Computed values

Compound, System, Method, Remark, Initial-state Zn 1s binding-energy shift (relative to its element's mean in the defect-free film) [eV], Initial-state Zn 1s binding-energy shift (relative to the same atom without the defect) [eV]
amorphous InGaZnO4 of low density (5.24 g/cm³), "Zn atom (bonded to 4 O; 2.42 Å from the defect) at interstitial H (charge -1; as a hydroxyl; nearest metals Zn at 2.4 Å, Zn at 2.4 Å, Ga at 2.7 Å, In at 3.0 Å and Zn at 3.4 Å)", r2SCAN, "not checked against measurements; a learned potential made the glass; metals trap two of the electrons, and in HSE06 such forms are almost never as stable as charge +1; includes a lasting rearrangement of the glass; without the cell's charged background, about 0.2 eV higher per unit of positive charge; with the core hole its sign may differ", -0.47, -0.47